First-principles data

Ga on Al's site next to Ga on Al's site in α-Al2O3 [R-3c] (charge +1, spin 1/2, about C1 symmetry, nucleus: O with 3 Al at 1.85 to 2.01 Å and 1 Ga at 1.89 Å, 2.89 Å from the atom with the most spin) was studied in r2SCAN on HSE06 geometries (remark: in a test radical the isotropic part was over 25% off the all-electron value), where its ¹⁷O A_iso equals -1.63 MHz and its ¹⁷O anisotropic HFCC A_aniso (A∥ = A_iso + 2A_aniso) equals -4.82 MHz. A nearest-neighbor Si_{Hf}–Li_{i} pair in monoclinic hafnium(IV) oxide [P2_1/c] (charge 0, spin 1/2, about C1 symmetry, nucleus: O with 1 Li at 2.04 Å and 3 Hf at 2.10 to 2.15 Å, 2.87 Å from the atom with the most spin) was studied in DD-PBE0 on HSE06 geometries (remark: this charge is never the stable one), where its ¹⁷O A_iso equals -33.5 MHz, its ¹⁷O anisotropic HFCC A_aniso (A∥ = A_iso + 2A_aniso) equals -5.12 MHz, its nuclear quadrupole coupling constant of ¹⁷O equals 1.34 MHz and its Voronoi atomic spin population ρ equals 0.043 electrons.